{"formula": "an extra Co atom in amorphous InGaZnO4", "case": "charge +2, Fermi level at mid-gap, mean over cells' lowest sites", "xc": "r2SCAN+rVV10 on r2SCAN geometries", "remark": "not checked against measurements; a learned potential made the glass", "solution energy relative to bulk Co [eV]": -1.79, "solution energy relative to a free Co atom [eV]": -6.68}